Computed values

r2SCAN predicts that DyBi2O4Cl in P4/mmm (T/K = 600) has a median vg (heat carriers, highest-κ direction) of 2.0 km s⁻¹ and a median lifetime of phonons carrying heat along the best-conducting direction of 5.2 ps.

r2SCAN gives Ba4AgCuO6 in Cmcm a centre of the most intense infrared absorption band of 469 1/cm, an IR intensity of the most intense mode of 1488 km/mol, a combined IR intensity of all vibrational modes of 6234 km/mol and a maximum polar LO phonon wavenumber of 610 1/cm.

r2SCAN gives Ba2Ho(BO3)2Cl in P21/m (remark: 4f levels left out) an energy above the convex hull of 0.0 meV atom⁻¹ and a theoretical density of 5.17 g/cm^3.

r2SCAN+rVV10 and r2SCAN gives Cs2SiS3 in C2/m a centre of the most intense infrared absorption band of 491 1/cm, an IR intensity of the most intense mode of 602 km/mol, a combined IR intensity of all vibrational modes of 1615 km/mol and a maximum polar LO phonon wavenumber of 618 1/cm.